Compound & Space group & Functional & Density of states within about 0.4 eV of the Fermi energy [states/eV per atom] \\
\hline
Sn3Si2 & Cm & MS1 & 0.114 \\